Calculated properties

1. bare Cu(111), S atom (bonded to H and C, and to Cu of the surface) of intact adsorbed BuSH, coverage 1.14 per nm²: r2SCAN ΔSCF on r2SCAN+rVV10 geometries (remark: its lab check passed, but had no case like this) core-level S 2p3/2 binding energy (from the Fermi level, calibrated to one measured line) 163.63 eV
2. the gas-phase reaction Ag(NH2) → Ag + NH2: ωB97M-V//PBE0-D3(BJ) (remark: not checked against measurements) bond dissociation enthalpy at 298 K 188.2 kJ/mol, Gibbs energy of reaction at 298 K and 1 bar 156 kJ/mol, Gibbs energy of reaction at 500 K and 1 bar 134 kJ/mol, Gibbs energy of reaction at 700 K and 1 bar 111 kJ/mol
3. gas-phase dissociative electron attachment e⁻ + SnMe2(NH2) → SnMe(NH2)⁻ + CH3: r2SCAN-D4//ωB97X-D3(BJ) (remark: not checked against measurements) thermochemical threshold energy at 0 K 0.72 eV
4. wz-AlN with a cation-site Y concentration of 8.33%, (0001)-oriented film at 0% biaxial strain, single Al44Y4N48 special quasirandom structure, monodomain: DFT-PBEsol (remark: not checked against measurements) piezoelectric constant e33 1.80 C/m², piezoelectric constant e31 -0.70 C/m², piezoelectric constant e15 -0.36 C/m², piezoelectric constant e31,f of a clamped film -1.39 C/m²
5. H-covered diamond(100) at 11.9 H atoms/nm², starting from the clean (2×1) symmetric-dimer surface, reaction H(g) → H(surface), in-plane supercell area: 1.01 nm2: RPBE//r2SCAN+rVV10 (remark: r2SCAN+rVV10 missed its lab check on metals; r2SCAN+rVV10's magnetism here may be an artefact) mean reaction energy (from zero up to this coverage) -4.10 eV
6. rutile tin dioxide (P42/mnm), interstitial phosphorus: DD-RSH-CAM (remark: a lower state may be missing; a further charge may be stable; this method missed its lab check) highest stable charge 5 e, lowest stable charge 0.00 e
7. wz-AlN with a cation-site B concentration of 8.33%, (0001)-oriented film at +1% biaxial strain, single Al44B4N48 special quasirandom structure, monodomain: r2SCAN+rVV10 (remark: not checked against measurements) piezoelectric constant e33 1.63 C/m², piezoelectric constant e31 -0.48 C/m², piezoelectric constant e15 -0.15 C/m², piezoelectric constant e31,f of a clamped film -0.97 C/m²
8. amorphous Si3N4, surface groups: 4.3 NH2/nm² + 4.3 NH/nm², MoF6 adsorbed on a full inhibitor layer of acetic acid (bound by AcOH + NH2* → C2H3O2* + NH3; 4.3 per nm²), 1.16 nm² periodic slab model: transition-state theory on rev-vdW-DF2//r2SCAN+rVV10 (remark: not checked against measurements; one patch of a glass that a learned potential made; the slab has a lower form; with estimated vibrations) Arrhenius activation energy of molecular desorption (400 °C) 0.30 eV, log10 of the rate constant of molecular desorption in s⁻¹ (250 °C) 12.4, log10 of the rate constant of molecular desorption in s⁻¹ (400 °C) 13.1
9. Ir(111), with a quarter layer of O in fcc hollows (2×2), after adsorbing 15.7 Cl per nm², reaction Cl(g) → Cl(surface), 1.02 nm² cell: rev-vdW-DF2//r2SCAN+rVV10 (remark: r2SCAN+rVV10 missed its lab check; a rebuilt layer, which a real surface needn't reach) mean reaction energy (from zero up to this coverage) -2.22 eV
10. Ta(CH3O)3 surface species on a TaSi2(10-12) slab with silicon termination: RPBE//rev-vdW-DF2 (remark: the same calculation in rev-vdW-DF2 missed its lab check; the surface itself rearranges) formation energy (against Ta(s), CH4(g), H2O(g) and H2(g)) 1.69 eV
11. monoclinic hafnium oxide, interstitial molybdenum, total spin moment of 1 μB in the +5 charge state and 2 μB in the +4 charge state: DFT-HSE06 (remark: the spin is unsure; an unsure charge correction; such values missed their lab check) relaxation energy (charge +5, from the geometry of charge +4) 0.95 eV, Huang Rhys factor (charge +5, from the geometry of charge +4) 21, effective phonon energy (charge +5, along the +5/+4 configuration coordinate) 39 meV, relaxation energy (charge +4, from the geometry of charge +5) 0.97 eV, Huang Rhys factor (charge +4, from the geometry of charge +5) 22, effective phonon energy (charge +4, along the +5/+4 configuration coordinate) 38 meV
12. underdense amorphous InGaZnO4 of density 5.53 g/cm³, O atom (bonded to 3 In and 1 Zn; 2.82 Å from the defect) at an O vacancy holding one H (charge -1; as H on metal; the missing O was bonded to 3 In and 1 Ga; nearest metals Ga at 2.0 Å, In at 2.2 Å, In at 2.3 Å, In at 2.7 Å and In at 3.0 Å): HSE06 on r2SCAN geometries (remark: such values missed their lab check; a learned potential made the glass; metals trap two of the electrons, and in HSE06 such forms are almost never as stable as charge +1) quadrupole coupling C_Q of ¹⁷O 1.66 MHz
13. LaNiP (P63/mmc), r2SCAN structure: r2SCAN+SOC + Boltzmann transport with a constant relaxation time (remark: the same calculation in r2SCAN missed its lab check on Hall coefficients for a constant mean free path; so anisotropic that a polycrystal's value can lie far from the mean) ordinary weak-field Hall coefficient at 295 K (negative if electron-like) (field along a) 8.90 ×10⁻¹⁰ m³/C, ordinary weak-field Hall coefficient at 295 K (negative if electron-like) (field along c) 10.5 ×10⁻¹⁰ m³/C, ordinary weak-field Hall coefficient at 295 K (negative if electron-like) (averaged over directions) 9.44 ×10⁻¹⁰ m³/C
14. Ru2Al3 (I4/mmm), O at a vacancy trap on the Ru sublattice, oxygen absorbed from gaseous O2 at a site bordered by 5 Al, counting the cost of creating the vacancy by moving one Ru to its elemental phase: DFT-r2SCAN (remark: not checked against measurements) solution energy (without zero-point energy) -1.19 eV, solution energy (with zero-point energy) -1.17 eV
15. surface reaction CH3CNCH3_ads → CH3NCCH2_ads + H_ads on Al3Sc(111), Al/Sc termination: RPBE//rev-vdW-DF2 (remark: not checked against measurements) reaction energy (each species adsorbed separately) 0.21 eV
16. 4H-silicon carbide (P63mc), scandium incorporated on the silicon sublattice, at the k site of Si, total magnetic moment 1 μ_B for q = 0 and 0 μ_B for q = -1: DFT-r2SCAN mass-weighted displacement ΔQ between the charge states (0/-1) 0.89 amu^½ Å, largest displacement of an atom between the charge states (0/-1) 0.11 Å
17. gas-phase ion-pair formation e⁻ + ZnF(acac) → ZnF⁻ + acac⁺ (rearranged) + e⁻, acac: acetylacetonato: r2SCAN-D4//ωB97X-D3(BJ) (remark: not checked against measurements) thermochemical threshold energy at 0 K 10.55 eV
18. reactant complex of the gas-phase oxidative addition Ru(dmbd)(CO)2 + HCl → RuH(dmbd)Cl(CO)2, singlet; dmbd: 2,3-dimethylbutadiene: r2SCAN-D4//ωB97X-D3(BJ) (remark: not checked against measurements) enthalpy at 298 K relative to the separated reactants -42.2 kJ/mol
19. I + Ba system (two neutral atoms in free space), lowest electronic state found, relative to the separated-atom limit: scalar-relativistic CCSD(T) (remark: not checked against measurements) interaction energy (0.4 Å apart) 7299.7 eV, interaction energy (0.45 Å apart) 5231.5 eV, interaction energy (0.5 Å apart) 3828.2 eV, interaction energy (0.6 Å apart) 2111.2 eV, interaction energy (0.7 Å apart) 1284.2 eV, interaction energy (0.9 Å apart) 532.7 eV
20. amorphous In-Ga-Zn oxide (In:Ga:Zn = 2:2:1), O atom (bonded to 1 In and 2 Ga; 2.82 Å from the defect) at interstitial H (charge -1; as a hydroxyl; nearest metals Ga at 2.3 Å, In at 2.6 Å, In at 2.7 Å, Ga at 2.7 Å and In at 2.9 Å): DFT-r2SCAN (remark: not checked against measurements; a learned potential made the glass; the structure isn't a minimum in HSE06; metals trap two of the electrons, and in HSE06 such forms are almost never as stable as charge +1; without the cell's charged background, about 0.2 eV higher per unit of positive charge; with the core hole its sign may differ) initial-state O 1s binding-energy shift (relative to its element's mean in the defect-free film) 0.05 eV, initial-state O 1s binding-energy shift (relative to the same atom without the defect) -0.08 eV
21. gas-phase reaction BMe2(nBu) → BHMe2 + C4H8, C4H8: 1-butene: transition-state theory on ωB97M-V//PBE0-D3(BJ) (remark: not checked against measurements) log10 of the high-pressure rate constant in s⁻¹ (200 °C) -2.8, log10 of the high-pressure rate constant in s⁻¹ (300 °C) -0.1, log10 of the high-pressure rate constant in s⁻¹ (400 °C) 1.8
22. wurtzite-structure GaN containing 8.33 at.% calcium and 8.33 at.% hafnium relative to total cations, unstressed, disorder represented by a single Ga40Ca4Hf4N48 quasirandom cell: r2SCAN+rVV10 effective coordination number of N 3.8, mean bond length of N 1.968 Å
23. surface-bound Al(CH3CH(CH2)CH3)2(acac) on NiAl(110) terminated by both aluminum and nickel atoms, acac: acetylacetonate: optB88-vdW//rev-vdW-DF2 (remark: the same calculation in rev-vdW-DF2 missed its lab check on binding energies) harmonic free energy of adsorption at 10 Pa (200 °C) 0.35 eV, harmonic free energy of adsorption at 10 Pa (300 °C) 0.71 eV, harmonic free energy of adsorption at 10 Pa (400 °C) 1.06 eV
24. gaseous Ta(NEt2)3, name: tris(diethylamido)tantalum: ωB97M-V//ωB97X-D3(BJ) (remark: not checked against measurements) vertical ionization energy 4.91 eV, adiabatic ionization energy 4.70 eV